Computed values

Formula	Case	Functional	Remark	ε$_{HOMO}$ relative to E$_{vac}$ on the atom's side [eV]	Lowest unoccupied molecular orbital (LUMO) energy with respect to the vacuum on the atom's side of the sheet [eV]
one Ag atom on free-standing monolayer 1H-MoSe2 with one Mo vacancy	where it lands, in a periodic sheet of 80 atoms	r²SCAN+rVV10	-	-5.13	-4.86
Al (single atom) / free-standing 1L h-BN with tetravacancy (1 B + 3 adjacent atoms missing)	where it lands, in a periodic sheet of 68 atoms	r²SCAN+rVV10	-	-3.82	-2.89
single Hf atom on freestanding 1H-MoSe$_{2}$ monolayer with one Se vacancy in the top Se layer	where it lands from above, in a periodic sheet of 80 atoms	r²SCAN+rVV10	-	-5.15	-3.79
one Ga atom on free-standing monolayer 1H-WS2 with two S vacancies, one in each face and as close as they can be	where it lands, in a periodic sheet of 79 atoms	HSE06+rVV10 on r²SCAN+rVV10 geometries	-	-5.26	-4.38
one Y atom on suspended single-layer 1H-MoS$_{2}$ with two vertically aligned S vacancies, one per face	where it lands, in a periodic sheet of 79 atoms	HSE06+rVV10 on r²SCAN+rVV10 geometries	-	-5.20	-4.13
single Re atom on freestanding pristine monolayer 1T-PtS$_{2}$	where it lands, in a periodic sheet of 48 atoms	r²SCAN+rVV10	-	-5.71	-5.20
one Mg atom on free-standing monolayer h-BN with a 21.8° tilt boundary of pentagons and heptagons, with N-N bonds	where it lands from above, in a periodic sheet of 96 atoms	HSE06+rVV10 on r²SCAN+rVV10 geometries	the cell has a second, opposite boundary	-5.03	-1.84
one Au atom on free-standing monolayer 1H-MoS2 with three empty S columns about one ring	where it lands, in a periodic sheet of 75 atoms	r²SCAN+rVV10	-	-5.59	-5.25
one Cr atom on free-standing monolayer 1H-WSe2 with one Se vacancy in the upper face	where it lands from above, in a periodic sheet of 80 atoms	HSE06+rVV10 on r²SCAN+rVV10 geometries	-	-5.01	-4.00
Cr (single atom) / free-standing 1L h-BN with tetravacancy (1 N + 3 adjacent atoms missing)	where it lands, in a periodic sheet of 68 atoms	HSE06+rVV10 on r²SCAN+rVV10 geometries	-	-6.46	-5.38
one Pd atom on suspended single-layer 1H-MoTe$_{2}$ with two vertically aligned Te vacancies, one per face	where it lands, in a periodic sheet of 61 atoms	r²SCAN+rVV10	-	-5.00	-3.92
one Ru atom on free-standing monolayer 1H-MoS2 with three empty S columns about one ring	where it lands, in a periodic sheet of 75 atoms	HSE06+rVV10 on r²SCAN+rVV10 geometries	-	-6.00	-5.00
single Mn atom on a pristine 2D InSe sheet, one monolayer thick and freestanding	where it lands, in a periodic sheet of 64 atoms	HSE06+rVV10 on r²SCAN+rVV10 geometries	the spin state depends on the k-mesh	-4.17	-3.81
Ta/1H-MoS$_{2}$ free-standing monolayer with two adjacent top-face S monovacancies (one Ta atom)	where it lands from above, in a periodic sheet of 79 atoms	r²SCAN+rVV10	-	-5.23	-4.64
one Co adatom on free-standing monolayer h-BN with a tetravacancy (one N and its three neighbours removed) whose 6 rim atoms each hold one H	where it lands, in a periodic sheet of 74 atoms	HSE06+rVV10 on r²SCAN+rVV10 geometries	-	-4.04	-2.09
single Zn atom on freestanding 1H-WSe$_{2}$ monolayer with two adjacent Se column vacancies (four Se atoms missing)	where it lands, in a periodic sheet of 77 atoms	HSE06+rVV10 on r²SCAN+rVV10 geometries	-	-5.48	-4.38